DFT results

## Sr2GaAlSe5 [Cmc21]
HSE06 results
theoretical E<sub>g</sub>^dir: 2.27 eV
theoretical energy gap including spin-orbit interaction: 2.18 eV

## Rb<sub>4</sub>Ca<sub>3</sub>H<sub>10</sub> [I4/mmm, No. 139]
HSE06 results
theoretical E<sub>g</sub>^dir: 4.30 eV
theoretical energy gap including spin-orbit interaction: 4.30 eV

## Li<sub>2</sub>ReCl<sub>6</sub> [R-3, No. 148]
r²SCAN+rVV10 results
theoretical E<sub>g</sub>^dir: 1.96 eV
theoretical energy gap including spin-orbit interaction: 1.73 eV

## Ce<sub>2</sub>SiS<sub>5</sub> [P2<sub>1</sub>/c, No. 14]
HSE06 results
theoretical E<sub>g</sub>^dir: 3.36 eV
observed: band gap 2.34 eV (monoclinic)

## Cs<sub>2</sub>GdTbTe<sub>4</sub> [P-3m1, No. 164]
HSE06 results
remark: 4f levels left out
theoretical E<sub>g</sub>^dir: 1.94 eV

## NaErO2 [C2/c]
HSE06 results
remark: 4f levels left out
theoretical E<sub>g</sub>^dir: 5.87 eV

## K<sub>3</sub>NdSm<sub>2</sub>Te<sub>6</sub> [C2/m, No. 12]
HSE06 results
remark: 4f levels left out
theoretical E<sub>g</sub>^dir: 2.46 eV
theoretical energy gap including spin-orbit interaction: 1.56 eV
theoretical SOC-corrected minimum direct gap: 2.34 eV

## Ba<sub>5</sub>As<sub>2</sub>O<sub>2</sub> [Ima2, No. 46]
HSE06 results
theoretical E<sub>g</sub>^dir: 1.83 eV
theoretical energy gap including spin-orbit interaction: 1.72 eV

## Ta<sub>2</sub>NbO<sub>6</sub> [P4<sub>2</sub>/mnm, No. 136]
HSE06 results
theoretical E<sub>g</sub>^dir: 1.08 eV

## triclinic Br6CeSe4 [P-1, triclinic]
HSE06 results
theoretical E<sub>g</sub>^dir: 1.54 eV
theoretical energy gap including spin-orbit interaction: 1.43 eV

## Tl<sub>2</sub>ReCl<sub>4</sub>F<sub>2</sub> [C2/m, No. 12]
HSE06 results
theoretical E<sub>g</sub>^dir: 2.85 eV

## RbNaLa<sub>2</sub>Br<sub>8</sub> [P2/m, No. 10]
HSE06 results
theoretical E<sub>g</sub>^dir: 4.76 eV
theoretical energy gap including spin-orbit interaction: 4.64 eV
theoretical SOC-corrected minimum direct gap: 4.64 eV